F5 In1 Mn1 (Immm) was studied in r2SCAN+U shifted to the HSE06 gap, where its zero-frequency electronic refractive index equals 1.45, its ion-clamped dielectric constant equals 2.12, its index of refraction at 589 nm equals 1.47, its long-wavelength Δn equals 0.010, its optical birefringence at 589 nm equals 0.011 and its νd equals 60.